r2SCAN+rVV10 predicts that hexagonal Na3Bi (P63/mmc) has a conduction-band effective mass of 0.06 m_e. r2SCAN+rVV10 gives C4H7NO5 (P212121) a conduction-band effective mass of 7.00 m_e. r2SCAN+rVV10 predicts that C28H26N4O4 (P-1) has a conduction-band effective mass of 5.90 m_e. r2SCAN+rVV10 predicts that ordered Cs1.5Rb0.5AuBi (Pm) has a conduction-band effective mass of 0.31 m_e. r2SCAN+rVV10 gives SnCl4·5H2O (C2/c) a conduction-band effective mass of 0.85 m_e. r2SCAN+rVV10 predicts that Cd(NH3)2I2 (C2/m) has a conduction-band effective mass of 0.31 m_e. r2SCAN meta-GGA gives Li2Sr6Cr2ON8 (P-1) a conduction-band effective mass of 2.00 m_e. r2SCAN+rVV10 predicts that C10H12CoNO7P (P-1) has a conduction-band effective mass of 4.90 m_e. r2SCAN+rVV10 predicts that KPuSn2Cl8 (P-1) has a conduction-band effective mass of 11.00 m_e. r2SCAN+U predicts that Fe2(OH)3Cl (C2/m) has a conduction-band effective mass of 0.46 m_e. r2SCAN meta-GGA gives AgCuGaF6 (C2/c) a conduction-band effective mass of 44.00 m_e. r2SCAN+rVV10 predicts that Rb2MnSe2 (Ibam) has a conduction-band effective mass of 0.36 m_e. r2SCAN+rVV10 gives ZnRuCl6 (C2/m) a conduction-band effective mass of 5.20 m_e. r2SCAN meta-GGA predicts that Ce(IO3)3 (P21/c) has a conduction-band effective mass of 11.00 m_e. r2SCAN+rVV10 gives Cs3As (P63cm) a conduction-band effective mass of 0.26 m_e. r2SCAN meta-GGA gives K2Ca2PoO6 (C2/m) a conduction-band effective mass of 0.90 m_e.